## Mo–N bond cleavage in MoO2(OH)-NHMoO2OH (a cluster model of an oxidized molybdenum nitride surface) by H3PO4 in aqueous solution, 3 additional explicit water molecules, 1 M etchant, pathway in which the metal first binds the incoming group
PBE0-D3(BJ)/SMD//B3LYP-D4 results
remark: this method missed its lab check; the change with temperature is unreliable; rough, as its top isn't a saddle; the metal has fewer neighbors than in many solids, so may react far more easily than its film; the metal may hold too few waters; ωB97M-V's barriers on metals are below measured ones; forms with a further bridge, which can be much lower, were left out
log10 of the pseudo-first-order Eyring rate constant per bond in s⁻¹ at 80 °C and 1 mol/L etchant: 10.7
log10 of the pseudo-first-order Eyring rate constant per bond in s⁻¹ at 160 °C and 1 mol/L etchant: 9.0

## cubic yttria (space group Ia-3), F_O-Ca_Y complex, most stable geometry for each charge state
DD-r2SCAN results
remark: not checked against measurements
P_min (q = 0), lowest principal value of the elastic dipole tensor Pij (P > 0 for expansion): 1.6 eV
middle principal value of the elastic dipole tensor Pij at q = 0 (positive = expands the crystal): 2.3 eV
maximum eigenvalue of the elastic dipole tensor Pij for q = 0 (positive = expansive): 2.7 eV

## bare Co(0001) substrate, ordered monolayer of the alkyne C20H38 (R-C≡CH → RCC* + ½ H2, R = octadecyl), 4.76 molecules/nm², 1 per cell
r2SCAN+rVV10 on rev-vdW-DF2 geometries results
remark: this kind of calculation missed its lab check; such changes were mostly too negative
work-function modification Δϕ due to the coating: -1.44 eV

## O_i near the m-HfO2(001)/a-SiO2 interface, 2.1 Å into the monoclinic HfO2 from interface 1, bonded to 1 O at charge +2, bonded to 1 Hf + 2 Si at charge -2
HISS results
remark: one site in one model; a metastable level in HSE06; includes a wider rearrangement of the stack; the defect moves or rebonds away from this site; its depth differs with its charge; the same calculation in HSE06 missed its lab check
thermodynamic transition level ε(+2/+1) referenced to the valence band maximum of monoclinic HfO2: 2.99 eV

## (NH2 + H)/Si(100)-(2×1) (one pair per dimer, all NH2 on one side of the row), Xe atom (no bond to the surface) of reacted XeF2 (split into Xe (with no bond to the surface) and 2 × F (on Si)), adsorbate coverage of 0.85 per nm²
PBEsol ΔSCF on r2SCAN+rVV10 geometries results
remark: its lab check passed, but had no case like this; other products may be lower
Xe 3d5/2 core-level binding energy (CLBE, from the surface's pre-adsorption vacuum level, aligned to one measured peak): 675.07 eV

## N vacancy decorated with 2 F atoms in the interfacial region of Si2N2O on Si(001), in the silicon, 0.2 Å away from interface 1
r²SCAN results
remark: one site in one model; includes a wider rearrangement of the stack; not checked against measurements
binding energy against dissociation into 2 free F atoms (positive = bound), with charge 0 conserved: 10.38 eV

## ordered Hf0.5Zr0.5O2 (space group Pc), W_Hf-Sr_Hf complex, polar orthorhombic phase, Hf and Zr in alternate (001) planes, charge +1, spin 1/2, about C1 symmetry, nucleus: Zr with 7 O at 2.02 to 2.33 Å, 2.1 Å from the atom with the most spin
PBEsol on HSE06 geometries results
remark: this charge is never the stable one; the isotropic part lacks core polarization
axial hyperfine parameter b of ⁹¹Zr (defined by A∥ = a + 2b): 0.66 MHz

## amorphous In-Ga oxide (In:Ga = 1:1), Ga atom (bonded to 4 O at 1.86 to 1.90 Å), defect-free, quenched sample 8
LAK on r2SCAN geometries results
remark: such values missed their lab check; a learned potential made the glass
⁷¹Ga C_Q: -12.7 MHz

## adsorbate-free Au(111), surface Au atom (bonded to 9 Au, and to Si of the adsorbate; 0.1 Å above the adsorbate-free surface's top heavy atom) beside the adsorbed product of the step SiH2Cl2 → SiH2Cl* + Cl*, adsorbate coverage of 0.86 per nm²
r2SCAN ΔSCF on r2SCAN+rVV10 geometries results
remark: its lab check passed, but had no case like this; the real surface's full reconstruction is left out; the product may have lower forms
Au 4f7/2 BE (vs. EF, one-point calibration to experiment): 84.27 eV
Au 4f7/2 binding energy shift relative to the substrate peak: 0.33 eV
Au 4f7/2 initial-state shift vs. the substrate line: 0.53 eV
final-state component of the Au 4f7/2 CLS (referenced to the substrate line): -0.20 eV

## Pca2_1 Hf0.5Zr0.5O2:Si with 6.25% Si on the cation sublattice and 1.56% uncompensated O vacancies on the O sublattice, 0 GPa, one Hf15Zr15Si2O63 quasirandom supercell, spatially uniform +P to −P switching, tetragonal pathway
r2SCAN+rVV10 results
remark: not checked against measurements; the tetragonal structure is distorted
ferroelectric switching barrier: 45.0 meV per formula unit
energy difference between the reversed and initial states at fixed dopant positions: 33.5 meV per formula unit
c-axis spontaneous polarization, half the polarization change on switching: 43.2 μC/cm2

## clean hexagonal La2O3(0001), C atom (in C4F3; bonded to F and C, and to O of the surface; C-F 1.33 Å, C-C 1.46 Å, C-surface O 1.21 Å) of reacted hexafluorobutadiene (split into 3 × F (on La) and C4F3 (on La and O)), adsorbate coverage of 0.83 per nm²
r2SCAN on r2SCAN+rVV10 geometries results
remark: other products may be lower; a little less sure, as it converged slowly
final-state Bader charge of C, including the core-hole charge: 0.50 e
Bader electrons gained by the adsorbate upon core-hole creation (overestimates the charge transfer): 1.12

## the aqueous cleavage of the Hf-N bond of Hf(NH2)3-NHHf(NH2)3 (a cluster model of a nitrogen-rich nitride of Hf) by F⁻, 3 further explicit waters, etchant at 1 mol/L, a path on which the metal first binds the new group
ωB97M-V/SMD//B3LYP-D4 results
remark: this method missed its lab check; includes the metal's uptake of water; the metal may hold too few waters; forms with a further bridge, which can be much lower, were left out
relative Gibbs energy of intermediate 1 (bond intact, new group other than H2O on the metal center, 25 °C, separated reactants = 0): -328.4 kJ mol⁻¹
Gibbs energy ΔG of transition state 2 (transfer of hydrogen) relative to the infinitely separated reactants at 25 °C: -296.8 kJ mol⁻¹
ΔG(separated reactants → Int2) at 25 °C, with the bond still intact and a new ligand other than water on the metal: -308.6 kJ mol⁻¹
relative Gibbs energy of TS3 (Hf-N scission, 25 °C, separated reactants = 0): -272.4 kJ mol⁻¹

## wurtzite AlN (space group P63mc), Hf on Al's site next to a vacancy of N, charge -1, spin 1/2, about C1 symmetry, nucleus: Al with 3 N at 1.92 to 1.95 Å, 2.76 Å from the atom with the most spin
DD-PBE0 on HSE06 geometries results
remark: the isotropic part lacks core polarization
²⁷Al Fermi contact coupling A_iso: -45.1 MHz
²⁷Al anisotropic hyperfine constant b (A∥ = a + 2b): 2.81 MHz

## OH-terminated α-cristobalite SiO2(101) with 4.9 single Si-OH groups per nm², band of the O-H stretch of hydrogen-bonded OH bonded to Si (the lower in wavenumber of 2 such; one mode per cell) at the reacting site after the step O-H* + SiMe3(NEt2) → O-SiMe2(NEt2)* + CH4, A_cell = 1.6 nm²
r2SCAN+rVV10 results
remark: such values missed their lab check in r2SCAN+rVV10; the product may have lower forms
ω_harm: 2492 1/cm
harmonic frequency ω of the deuterated analog (D for H): 1838 1/cm

## bare RuAl(110), ordered monolayer of the alkyne C6H10 (R-C≡CH → RCC* + ½ H2, R = butyl), 3.19 molecules per nm², 2 per cell
rev-vdW-DF2 results
remark: this kind of calculation missed its lab check; r2SCAN+rVV10's magnetism here may be an artefact; such changes were mostly too negative
work-function modification Δϕ due to the coating: -1.17 eV

## Pca2₁ HfO2:N (3.12% anion-site substitution, 1.56% of O sites vacant for charge compensation), (111) film, biaxial strain of +2%, Hf32O61N2 cell, uniform switching where the spacer layers take over the polar role and vice versa
DFT-LDA results
remark: not checked against measurements; another path to the same state is lower
ferroelectric switching barrier: 117.2 meV per formula unit